DFT results

At the scalar-relativistic PBE0 level, the B + Br system (two neutral atoms in free space) (lowest electronic state found, relative to the separated-atom limit) (remark: not checked against measurements) shows an interatomic potential at 0.9 Å of 57.80 eV, an interatomic potential at 1 Å of 35.15 eV, an interatomic potential at 1.1 Å of 20.13 eV, an interatomic potential at 1.2 Å of 10.37 eV, an interatomic potential at 1.3 Å of 4.153 eV and an interatomic potential at 1.4 Å of 0.281 eV.